Calculated properties

Crystal  Case  Method  Remark  Result
the reaction CHC(C)O* → CC(C)O* + H* on Mo(111)  -  optB88-vdW//rev-vdW-DF2  the same calculation in rev-vdW-DF2 missed its lab check  reaction barrier measured from the adsorbed reactant 1.27 eV
elementary step Al(CH3)3* → Al(CH3)2* + CH3* over the Al termination of θ-CuAl2(001) in the presence of 6.8 preadsorbed CH3 species per nm²  slab cell with a surface area of 1.46 nm²  optB88-vdW//rev-vdW-DF2  the same calculation in rev-vdW-DF2 missed its lab check on clean surfaces' barriers; the surface itself rearranges; the layer rearranges into a higher form than its reference, and a lower one may exist  reaction barrier measured from the adsorbed reactant 1.19 eV; reverse barrier referenced to the products adsorbed separately 0.46 eV; TS energy vs. gas-phase reactant 0.54 eV
reaction Ti(N(CH3)2)3(NH2)(Cp)* → Ti(HN(CH3)2)(N(CH3)2)2Cp(NH)* on N/Ti-terminated TiN(100)  -  optB88-vdW//rev-vdW-DF2  the same calculation in rev-vdW-DF2 missed its lab check; further bonds break past the saddle  reaction barrier measured from the adsorbed reactant 1.33 eV
oxygen transfer from adsorbed MoO2Cl2 to the Si-terminated (10-11) surface of hexagonal MoSi2 to form adsorbed MoOCl2  -  RPBE//rev-vdW-DF2  the barrier may be too low, as DFT didn't follow the whole path  reaction barrier measured from the adsorbed reactant 1.02 eV; TS energy vs. gas-phase reactant -0.55 eV
the reaction AlH2I* → AlH2* + I* on Al-terminated Al3Ti(110)  -  optB88-vdW//rev-vdW-DF2  the same calculation in rev-vdW-DF2 missed its lab check  reaction barrier measured from the adsorbed reactant 0.20 eV; TS energy vs. gas-phase reactant -1.80 eV
elementary step SiBrI2* + * → SiBrI* + I* on tetragonal WSi2(112) with Si termination  -  r²SCAN+rVV10//rev-vdW-DF2  the same calculation in rev-vdW-DF2 missed its lab check  reaction barrier measured from the adsorbed reactant 0.03 eV
the reaction HCOO* → HCO* + O* on Ru(10-11)  -  RPBE//rev-vdW-DF2  -  reaction barrier measured from the adsorbed reactant 1.13 eV
surface reaction SiH2OC(CH3)(CHC(CH3)(O))(ads) → acac(ads) + SiH2(ads) on IrSi(011) with Si termination (lattice parameters b < a < c)  acac: acetylacetonate  rev-vdW-DF2  this method missed its lab check; the saddle is mainly another motion than the bond's breaking  reaction barrier measured from the adsorbed reactant 1.22 eV
reaction CH2CHCHCCH2(a) → CH2CCHCCH2(a) + H(a) on PtSi(011), Si termination, b < a < c axis convention  -  optB88-vdW//rev-vdW-DF2  the same calculation in rev-vdW-DF2 missed its lab check  reaction barrier measured from the adsorbed reactant 1.91 eV; TS energy vs. gas-phase reactant -1.02 eV
the reaction CH2N* → HCN* + H* on Co(0001)  -  r²SCAN+rVV10//rev-vdW-DF2  the same calculation in rev-vdW-DF2 missed its lab check  reaction barrier measured from the adsorbed reactant 0.88 eV
SiH2Cl* → SiHCl* + H* on Ir(111)  -  r²SCAN+rVV10//rev-vdW-DF2  the same calculation in rev-vdW-DF2 missed its lab check; the saddle is mainly another motion than the bond's breaking  reaction barrier measured from the adsorbed reactant 0.06 eV
loss of a C atom from CH2C* to the Ni(111) surface, leaving CH2* + C*  -  r²SCAN+rVV10//rev-vdW-DF2  the same calculation in rev-vdW-DF2 missed its lab check  reaction barrier measured from the adsorbed reactant 1.66 eV
Hf(NH)Cl4(a) → Hf(NH)Cl3(a) + Cl(a) on HfN(100)-Hf/N  -  RPBE//rev-vdW-DF2  the program warned about an electronic state; the barrier may be too low, as DFT didn't follow the whole path  reaction barrier measured from the adsorbed reactant 0.51 eV
the reaction Si3H8* → SiH3SiH2SiH2* + H* on Ni/Si-terminated NiSi(111) precovered with 2.6 Si per nm²  1.16 nm² cell  RPBE//rev-vdW-DF2  the reactant is unbound in this method, so this means little  reaction barrier measured from the adsorbed reactant 0.81 eV
dissociation of adsorbed Mo(NH2)(CO) into adsorbed Mo(NH)(CO) and H on Mo/N-terminated β-Mo2N(001)  -  rev-vdW-DF2  this method missed its lab check  reaction barrier measured from the adsorbed reactant 1.29 eV
the reaction SiF3* → SiF2* + F* on Co/Si-terminated CoSi(100)  -  RPBE//rev-vdW-DF2  -  reaction barrier measured from the adsorbed reactant 0.80 eV
bond scission of adsorbed RuH(PF3)4 that gives RuH(PF3)3* and PF3* on the Al-terminated (100) surface of RuAl  -  optB88-vdW//rev-vdW-DF2  the same calculation in rev-vdW-DF2 missed its lab check  reaction barrier measured from the adsorbed reactant 1.03 eV
*CH2NH2 → *CHNH2 + *H on CoSi2(111) (Si-terminated)  -  RPBE//rev-vdW-DF2  -  reaction barrier measured from the adsorbed reactant 0.45 eV
H2O* → OH* + H* on Rh(211)  -  RPBE//rev-vdW-DF2  -  reaction barrier measured from the adsorbed reactant 0.86 eV; TS energy vs. gas-phase reactant 0.63 eV
the reaction Al(N(CH3)2)Br* → Al(N(CH3)2)* + Br* on Al-terminated Al3Ta(110)  -  rev-vdW-DF2  this method missed its lab check; the top lies below the separated reactants or products  reaction barrier measured from the adsorbed reactant 0.62 eV
reaction SiF* → F* + Si* on Si-terminated C49-TiSi2(021) (axes a < c < b)  -  optB88-vdW//rev-vdW-DF2  the same calculation in rev-vdW-DF2 missed its lab check; the surface itself rearranges  reaction barrier measured from the adsorbed reactant 0.97 eV
the reaction Cu(cod)* → Cu(cyclo[CH2CH2CHCHCH2CHCHCH])* + H* on Cu(111)  cod: 1,5-cyclooctadiene  rev-vdW-DF2  this method missed its lab check; the barrier may be too low, as DFT didn't follow the whole path  reaction barrier measured from the adsorbed reactant 1.35 eV
elementary step CH3NCCH2* → CH3N* + CH2C* on NiAl(110) with mixed Al/Ni termination  -  RPBE//rev-vdW-DF2  -  reaction barrier measured from the adsorbed reactant 1.25 eV; TS energy vs. gas-phase reactant 0.54 eV
dissociation of Al(CH3CH(CH2)CH3)2(acac)* into Al(CH3CH(CH2)CH3)(acac)* and CH3CH(CH2)CH3* on Al/Co-terminated CoAl(110)  acac: acetylacetonate  rev-vdW-DF2  this method missed its lab check; the program warned about an electronic state; an earlier saddle may be higher  reaction barrier measured from the adsorbed reactant 0.74 eV; TS energy vs. gas-phase reactant -1.33 eV